DFT results

r²SCAN predicts that S on O's site next to a vacancy of Si in alpha-quartz SiO2 (P3221) (charge 0, C1 symmetry, local vibrational mode: the 2nd highest of 2, mostly of atoms other than the defect's S, in a phonon gap) (remark: the defect's name may not fit its relaxed structure) has a fractional contribution to the mode's kinetic energy from the larger contributor of 2 oxygen atoms 1.61 Å from the defect's sulfur of 0.24, a mode kinetic energy fraction on the larger contributor of 2 nearby O atoms of 0.20, a fraction of the mode's kinetic energy on an O atom 1.61 Å from the defect's S (smaller fraction of 2 such atoms) of 0.17, a kinetic energy distribution (KED) fraction for one silicon atom in the vicinity of the defect of 0.12, a fractional contribution of the defect's sulfur atom to the kinetic energy of the mode of 0.06 and a fractional contribution of a nearby oxygen atom to the kinetic energy of the mode (lesser of 2 such contributions) of 0.05.
harmonic transition-state theory on optB88-vdW//rev-vdW-DF2 predicts that the reaction HCOOH* → CHOH* + O* on Ir(111) precovered with 1.2 (EtCp) per nm² (1.61 nm² cell) (remark: the same calculation in rev-vdW-DF2 missed its lab check on clean surfaces' barriers) has a log10 of the forward rate constant in s⁻¹ at 200 °C of 4.0, a log10 of the forward rate constant in s⁻¹ at 300 °C of 5.4, a log10 of the forward rate constant in s⁻¹ at 400 °C of 6.4 and a log10 of the site-normalized backward rate constant in s⁻¹ at unit coverages, 300 °C of 7.5.
HSE06-D3(BJ)//r2SCAN+rVV10 predicts that the reaction Pb* + 2 F* + HBr(g) → Pb vacancy + PbFBr(g) + HF(g) at a top Pb atom (originally bonded to 7 F) on (111) face of β-PbF2 (A = 1.35 nm² per surface cell) (remark: r2SCAN+rVV10 missed its lab check on which materials etch; may include a rearrangement of the surface; the vacancy's form may be peculiar to r2SCAN+rVV10) has an overall reaction energy, normalized per atom removed of 2.52 eV.
HSE06 on r2SCAN geometries predicts that a Ga atom (bonded to 4 O; 3.64 Å from the defect) at an O vacancy holding two H (charge 0; as two H on metals; the missing O was bonded to 3 Ga; nearest metals Ga at 1.9 Å, Ga at 2.3 Å, Ga at 2.7 Å, Ga at 3.0 Å and Ga at 3.3 Å) in indium gallium oxide (amorphous, 1 In per 2 Ga) (remark: such values missed their lab check; a learned potential made the glass; includes a lasting rearrangement of the glass) has a nuclear quadrupole coupling constant C_Q of ⁷¹Ga of -12.3 MHz.
LC-ωPBE-D3(BJ)/SMD//B3LYP-D4 predicts that Ge-Si bond breaking by acid hydrolysis (H3O⁺, aqueous) in the GeH(SiH3)2-SiH3 cluster model of SiGe (explicit solvation by 3 extra waters, 1 molar etchant, direct channel, not via an adduct) (remark: this method missed its lab check) has a Gibbs free energy of association of the separated reactants into the reactant complex at 25 °C of 34.5 kJ mol⁻¹, a Gibbs free energy of the transition state (Ge–O formation, Ge–Si cleavage, 2 H transfers) relative to the separated reactants at 25 °C of 213.6 kJ mol⁻¹ and a Gibbs free energy of the product complex relative to the separated reactants at 25 °C of 54.9 kJ mol⁻¹.
optB88-vdW on rev-vdW-DF2 geometries predicts that an ordered monolayer of the alkyne C8H6 (R-C≡CH → RCC* + ½ H2, R = phenyl) on adsorbate-free NiAl(110) (molecules packed at 4.33 per nm², 2 to a cell) (remark: this kind of calculation missed its lab check; such changes were mostly too negative; noisy by about 0.05 eV) has a work-function modification Δϕ due to the coating of -1.55 eV.
HSE06 gives a zirconium–germanium defect pair (ZrAl–GeAl) in α-Al2O3 (charge -1, spin 1/2, about C3 symmetry, nucleus: Zr with 6 O at 2.01 to 2.18 Å, part of the defect, 2.68 Å from the atom with the most spin) (remark: the isotropic part lacks core polarization) a ⁹¹Zr anisotropic hyperfine coupling constant b (A∥ = a + 2b) of -7.75 MHz.
RPBE//rev-vdW-DF2 predicts that the reaction Ti(N(CH3)2)2Cl2* → Ti(N(CH3)2)2Cl* + Cl* on Al-terminated γ-TiAl(110) precovered with 3.7 CH3CH(CH2)CH3 per nm² (1.37 nm² cell) (remark: the surface itself rearranges; may include the slab's own magnetism; the layer rearranges into a higher form than its reference, and a lower one may exist; may include a further rebuilding of the surface; getting through the layer probably has a higher barrier; the reactant is unbound in this method, so this means little) has a reaction barrier measured from the adsorbed reactant of 4.44 eV.
DD-RSH-CAM predicts that platinum substituting for scandium (PtSc) in ordered Sc0.125Al0.875N (No. 8) (ordered alloy) has a PL band width W(300 K) for hole capture by the -1 state of 0.58 eV.
r2SCAN+rVV10 predicts that the reaction Ge-O + HBr → Ge-Br + H-O of one molecule with one Ge-O bond in amorphous GeO2 (at one 1.74 Å bond picked for a low transition state, with the attacked Ge bonded to 4 O, and the leaving O to 2 Ge at an angle of 131° to the bond, in the product) (remark: a learned potential made the glass; the attacked bond doesn't fully break) has a r(Ge_attacked–O_leaving) of 1.90 Å, a Ge···Br separation of the attacked centre and the guest molecule's Br of 2.41 Å, a distance between the Br of the molecule and the transferred H of 3.25 Å and a leaving O–transferred H separation of 1.03 Å.
PBEsol (partly with r2SCAN force constants) + T-matrix and Boltzmann transport predicts that manganese substituting for hafnium (MnHf) in monoclinic HfO2 (charge state -2, 5 unpaired electrons, free-carrier scattering neglected, defect concentration 1 × 10²⁰ cm⁻³, directionally averaged) (remark: the same calculation in r2SCAN missed its lab check on dopants that give free carriers; the defect's scattering is probably a little low; leaves out scattering by the defect's spin or reorientation; the host's anharmonic force constants fit less well than usual) has a phonon thermal conductivity at 300 K with defect-induced force-constant changes but no mass difference of 10.2 W/m-K.
BEEF-vdW on rev-vdW-DF2 geometries predicts that an ordered monolayer of the carboxylic acid C11H5F17O2 (R-COOH → RCOO* + H*, R = 1H,1H,2H,2H-perfluorodecyl, H* on a surface anion) on adsorbate-free GaN(10-10) (remark: not checked against measurements; a small difference, which magnifies errors) has a differential reaction energy per molecule from 2.03 to 2.43 molecules/nm² (negative = favorable) of -4.6 eV and a differential reaction energy per molecule from 2.43 to 3.04 molecules/nm² (negative = favorable) of -4.8 eV.